DFT results

We ran hybrid DFT (HSE06) on Ba2TiO4 (space group I4/mmm) and found that its theoretical energy band gap is 3.29 eV.

We ran hybrid DFT (HSE06) on Bi6IrO12 (space group R-3) and found that its theoretical energy band gap is 1.15 eV.

We ran r²SCAN+rVV10 on Sn$_{3}$AlInN$_{4}$ (space group Pm, no. 6) and found that its theoretical energy band gap is 0.00 eV.

When Cr$_{8}$NiCd$_{3}$S$_{16}$ (space group Cmc2$_{1}$, no. 36) is calculated with DFT (r2SCAN), the mean atomic volume is 18.7 Å³/atom.

When Mo2O2BrCl5 (space group P21) is calculated with PBEsol+DMFT at 600 K, paramagnetic, the largest DMFT instantaneous local moment m$_{inst}$ along the spin quantisation axis is 1.73 Bohr magnetons, the maximum persistent local magnetic moment along one axis in the paramagnetic state (DMFT) is 0.89 Bohr magnetons and the theoretical energy gap of the paramagnetic state from dynamical mean-field theory is 0.4 eV.

We ran DFT (r2SCAN) on Ge$_{2}$NbO$_{6}$ (space group C2/m, no. 12) and found that its energy relative to competing phases is 47 meV atom⁻¹.

We ran diffusion Monte Carlo on cohesion (with LDA's fixed nodes, against r²SCAN+rVV10) on diphosphorus triselenide (space group P2$_{1}$/c, no. 14) and found that its diffusion Monte Carlo correction to the cohesive energy is -0.18 eV atom⁻¹.

We ran DFT (r2SCAN) on copper metaphosphate (space group C2/c, no. 15) and found that its formation energy is -1.97 eV atom⁻¹.

We ran DFT (r2SCAN) on the (110) surface plane of RuCa$_{2}$SbO$_{7}$ (space group Imma, no. 74) and found that its surface energy per unit area is 1.33 J/m2.

When ZnNi3O4 (space group P4/mmm) is calculated with r²SCAN+U, the theoretical minimum direct band gap is 1.70 eV.

When Fe$_{6}$HfSc (space group P$\bar{6}$m2, no. 187) is calculated with DFT (r2SCAN), the theoretical density is 8.25 g/cm3, the energy relative to competing phases is 46 meV atom⁻¹, the atomisation energy per atom is 4.92 eV atom⁻¹ and the D(E$_{F}$) is 0.49 per eV per atom.

We ran DFT (r2SCAN) on MoBiO$_{4}$ (space group C2/c, no. 15) and found that its formation energy is -1.78 eV atom⁻¹.